Within r²SCAN, hexagonal Sr6CoRh3 (#193) is found to have a magnetization M of 0.00 μ_B/atom. Within r²SCAN+U+rVV10, hexagonal Bi3NiO6 (#193) (remark: the magnetic order is undecided) is found to have a max. atomic moment of 1.67 μ_B, a spontaneous magnetization of 0.18 T, an absolute DOS spin polarization at E_F of 40 % and a lowest energy among non-FM spin configurations, referenced to FM of 3 meV per magnetic atom. Within r²SCAN, hexagonal Mn5Ge3C (#193) is found to have a ΔE_f of -0.08 eV atom⁻¹. triclinic potassium cyanide (#1) was studied in r²SCAN, where its bulk modulus B equals 29 GPa. Experiment gives KCN (NaCl type, Fm-3m) a bulk modulus of 14.3 GPa. Within r²SCAN, rhombohedral ordered BaSn0.5Ge0.5O3 (#166) is found to have a ΔE_f of -2.45 eV atom⁻¹. Within r²SCAN, monoclinic Y3NiHfN5 (#12) is found to have a mass per unit volume of 7.44 g cm⁻³ and a cohesive energy (E_coh) of 6.30 eV atom⁻¹. Within r²SCAN, tetragonal AgPt2S3 (#131) is found to have a mass per unit volume of 8.25 g cm⁻³, a decomposition energy (negative if stable) of 75 meV atom⁻¹ and a density of states at the Fermi energy of 0.27 per eV per atom. Within r²SCAN, the (0001) hexagonal Ni4Sb3Te2 surface (#187) (spin polarisation off) is found to have a surface energy of 0.08 J m⁻².